When the (110) surface of Zn7Be24GeTe32 [P-42m] is calculated with r2SCAN meta-GGA, the E_surf is 0.34 J m⁻².
We ran r2SCAN meta-GGA on a (102)-oriented surface of B₂AsP [I4̄2d] and found that its E_surf is 1.83 J m⁻².